| Crystal | Symmetry | Case | Functional | Result |
|---|---|---|---|---|
| orthorhombic ordered PbSe₀.₂₅S₀.₇₅ | Cmmm, orthorhombic | - | r²SCAN | arithmetic mean of the Voigt and Reuss shear moduli 31.44 GPa; Hill-averaged Young's modulus 79.50 GPa; ν_H 0.264; longitudinal sound velocity v_l (polycrystalline) 3.590 km s⁻¹; polycrystalline shear wave velocity 2.032 km s⁻¹; θ_D^el 223.2 K |
| orthorhombic HfMoN₂ | Pnma, orthorhombic | (100) surface plane, d_slab = 13.6 Å | HSE12s | calculated E_gap 0.0 eV |
| orthorhombic uranium monosilicide (USi) | Pnma, orthorhombic | (010) surface plane, d_slab = 7.0 Å | PBEsol | avg. NN distance r_NN 2.442 Å; geometric slab thickness excluding atomic radii 5.561 Å; shortest interatomic distance d_min 2.365 Å |
| rhombohedral Sc₂Hf₂Co₃ | R3̄m, rhombohedral | (101̄1) surface plane, d_slab = 11.2 Å | PBEsol | density of states N(E) averaged over approximately E_F ± 0.2 eV 0.693 states/eV per atom |